[rev-vdW-DF2] SnGeSe4 (P21/m), sheet, 2 layers: electron affinity = 5.89 eV
[r²SCAN] NiIrY2 (Fm-3m, No. 225), Hf_{Y}, 1 in every 16 substituted: lattice constant a = 6.772 Å, mean distance from the doped site to its 8 nearest neighbours = 2.761 Å, change in volume per atom = -0.870 %
[r²SCAN] Zn2Cu9Zr (C2/m, No. 12): lattice constant a = 8.367 Å, lattice constant b = 4.831 Å, lattice constant c = 8.281 Å
[GGA-PBEsol] TaFeBa2O6 (Fm-3m, No. 225), neutral V_{Ta}, 40-atom simulation cell (remark: not the ground state; doubtful: the moment doesn't fit the electron count, so bands are partly filled on this k-mesh): calculated widest gap near the Fermi level = 0.376 eV, calculated gap between filled and empty levels = 0.000 eV
[r²SCAN] CsRbCd2P2 (P-3m1): calculated band gap = 0.66 eV
[GGA-PBEsol] SnCd2S2Se(11-20) slab (P3m1, No. 156), slab thickness = 7.9 Å: ionization potential = 4.48 eV
[r²SCAN] Ni3PdFe(001) slab (P-1, No. 2), slab thickness = 10.7 Å: net magnetic moment = 1.16 μB per atom
[SOGGA] Sn3Ge7 (Imm2, No. 44), neutral V_{Ge} (site 3 of 7), 30-atom simulation cell: density of states within about 0.4 eV of the Fermi level = 0.244 states/eV per atom